Computed values

Formula; Space group; Functional; Modulus of elasticity in shear [GPa]; E [GPa]
Ta3GeSi5; C2; r²SCAN; 151; 359
CaYNiGa3; I-4m2; GGA-PBEsol; 34; 89
Hf3Hg2N2; R-3m; r²SCAN; 66; 175
Zn5Ga16Sn3SbAs23; P1; r²SCAN; 36; 93